PBEsol run on trigonal RbIrSbO6 (space group P312) finished: DOS within ~0.2 eV of E_F = 0.653 states/eV per atom, spin polarization ratio near the Fermi energy = 35.95 %, maximum atom-resolved spin moment = 0.759 Bohr magnetons
r2SCAN run on orthorhombic NbRuO4 (space group Cmmm), with the lattice vectors of NbGeO4 finished: DOS within ~0.2 eV of E_F = 0.362 states/eV per atom, spin polarization ratio near the Fermi energy = -58.87 %, maximum atom-resolved spin moment = 0.978 Bohr magnetons
rVV10 run on trigonal LaTiNi2Ge2 (space group P-3m1), biaxial ε_∥ = +3%, (0001) plane finished: DOS within ~0.2 eV of E_F = 0.736 states/eV per atom
r2SCAN run on LuGeSi (space group Cmcm) finished: DOS within ~0.2 eV of E_F = 0.362 states/eV per atom, shear modulus (VRH average) = 59.62 GPa, VRH Young's modulus = 144.7 GPa, ν_VRH = 0.214, longitudinal acoustic velocity (polycrystalline average) = 4.546 km s⁻¹, polycrystalline transverse sound velocity = 2.743 km s⁻¹